First-principles data

## a-SiC:H with 42 at.% H (modeled as Si40C44H60), reaction Si-H + CH3OH → Si-OCH3 + H2 of one molecule with one Si-H bond, lowest-lying among such bonds considered
PBE0-D3(BJ) on r²SCAN+rVV10 geometries results
remark: barely checked against measurements; the glass is a bond-switching model; probably about 0.2 eV too low, to judge by coupled cluster on molecules
energy of the transition state with respect to the separated reactants (free molecule and glass): 1.13 eV

## borophosphosilicate glass (BPSG) with 3 B and 2 P atoms per 14 Si atoms (Si28B6P4O75 cell), reaction B-O + HBr → B-Br + H-O of one molecule with one B-O bond, lowest-lying among such bonds considered
r²SCAN on r²SCAN+rVV10 geometries results
remark: barely checked against measurements; the glass is a bond-switching model; probably about 0.2 eV too low, to judge by coupled cluster on molecules; the attacked bond doesn't fully break
energy of the transition state with respect to the separated reactants (free molecule and glass): 0.96 eV

## reduced-density amorphous SiO2, reaction Si-O + HCl → Si-Cl + H-O of one molecule with one Si-O bond, single 1.62 Å bond picked for low TS energy, attacked Si 4-fold coordinated by O, leaving O 2-fold coordinated by Si, bond angle at that O 129°
rev-vdW-DF2 on r²SCAN+rVV10 geometries results
remark: barely checked against measurements; the glass is a bond-switching model; probably about 0.2 eV too low, to judge by coupled cluster on molecules; the attacked bond doesn't fully break
energy of the transition state with respect to the separated reactants (free molecule and glass): 0.57 eV
transition-state energy above the molecule's lowest state beside the bond: 0.90 eV